{"formula": "C10H14O3S2", "sg": "P21", "xc": "r²SCAN with spin–orbit coupling", "VB spin splitting [meV]": 0.00, "conduction-band spin splitting [meV]": 1}